First-principles data

Formula	Space group	Functional	Remark	Energy of mixing from InAlS2 and InGaS2 in the P-1 structure [meV/atom]
GaAlIn₂S₄	#5	B1WC	doubtful: it includes the strain energy of another functional's geometry	1.175